Calculated properties

At the PBE+D3(BJ) level, a sheet of ZrTiN2Cl2 [Pmm2] (1 layer) (remark: doubtful) shows an electron affinity of 5.21 eV.